We ran PBEsol on Al1 B2 O6 Y1 in R-3, No. 148 and found that its volume is 9.7 Å³/atom. We ran HSE06 on YbFCl in P4/nmm (remark: doubtful: two programs disagree under PBEsol) and found that its lattice constant a is 3.768 Å, its lattice constant c is 6.843 Å, its density is 7.778 g/cm³, its mean distance to the nearest neighbour is 2.483 Å, its shortest distance from F to its first shell of neighbours is 2.281 Å and its longest distance from F to its first shell of neighbours is 2.281 Å. Measurements on it find a = 3.94, c = 6.825 Å (PbFCl type (matlockite)).